Computed values

compound & space group & functional & mixing energy relative to B$_{2}$NP and B$_{2}$NAs in the R3m structure [meV per atom] \\
\hline
AsB$_{4}$N$_{2}$P & Pm, #6 & DFT (PBEsol) & 7.427 \\